| Compound | Space group | Case | Theory | Remark | Result |
|---|---|---|---|---|---|
| TiWCP | P-6m2 | - | PET-MAD-S 1.6 (machine-learned potential) | without LO-TO splitting | highest optical phonon frequency at Γ 593 cm^-1 |
| trigonal InGaPAs | P3m1 | -3% axial strain in the [0001] direction | LDA | - | lowest ω_opt(Γ) (< 0 if imaginary) 48.45 cm^-1 |
| InGa2P3 | P3m1 | +0.5% biaxial strain in the (0001) plane | PBEsol | - | lowest ω_opt(Γ) (< 0 if imaginary) 55.77 cm^-1 |
| orthorhombic BaCaHf₂O₆ | Amm2 | - | SCAN | - | me* 0.63 m₀ |
| rhombohedral Ag₄AsBr | R-3m | - | MS2 | - | density of states N(E) averaged over approximately EF ± 0.2 eV 0.158 states/eV per atom |
| hexagonal Sc₂H₃P₃O₉ | P6₃/m | +0.75% equibiaxial strain in (0001) | LDA | - | calculated band gap 4.46 eV |
| orthorhombic BaLuO₂I | Cmcm | - | r2SCAN+D3(BJ) | - | ΔHf -3.08 eV/atom |
| orthorhombic LiAuTe | Fddd | - | LDA | - | me* 0.37 m₀ |